silver(II) sulfate (AgSO4) [P-1, #2] by r2SCAN meta-GGA -> reaction energy for O2 evolution 0.41 eV per molecule, first-step weight loss due to O2 release 3.9 %
Sr5Au2O8 [I4/mmm, #139] by r2SCAN meta-GGA -> reaction energy for O2 evolution 2.16 eV per molecule, first-step weight loss due to O2 release 5.0 %
SrPtO3 [Cmcm, #63] by r2SCAN meta-GGA -> reaction energy for O2 evolution 2.17 eV per molecule, first-step weight loss due to O2 release 2.1 %
K4PbO4 [P-1, #2] by r2SCAN meta-GGA -> reaction energy for O2 evolution 3.45 eV per molecule, first-step weight loss due to O2 release 3.7 %
LiBa2IO6 [Fm-3m] by r2SCAN meta-GGA -> reaction energy for O2 evolution 2.75 eV per molecule, first-step weight loss due to O2 release 12.7 %
Na2RhO3 [C2/m] by r2SCAN meta-GGA -> reaction energy for O2 evolution 4.06 eV per molecule, first-step weight loss due to O2 release 4.1 %
Ra2NdFeO5 [Ima2, #46] by r²SCAN+U (remark: the crystal is unstable) -> reaction energy for O2 evolution 6.71 eV per molecule
lithium nickel oxide (LiNiO2) [C2, #5] by r²SCAN+U (remark: the crystal is unstable) -> reaction energy for O2 evolution 2.02 eV per molecule
tetragonal BaO2 [I4/mmm] by r2SCAN meta-GGA -> reaction energy for O2 evolution 1.49 eV per molecule, first-step weight loss due to O2 release 9.4 %
Cs3BiO4 [I-42m] by r²SCAN+rVV10 (remark: the crystal is unstable) -> reaction energy for O2 evolution 0.66 eV per molecule
BaAgO2 [P4/mmm, #123] by r2SCAN meta-GGA (remark: the crystal is unstable) -> reaction energy for O2 evolution -0.26 eV per molecule
strontium magnesium tungstate (Sr2MgWO6) [C2/m, #12] by r2SCAN meta-GGA -> reaction energy for O2 evolution 8.23 eV per molecule, first-step weight loss due to O2 release 10.0 %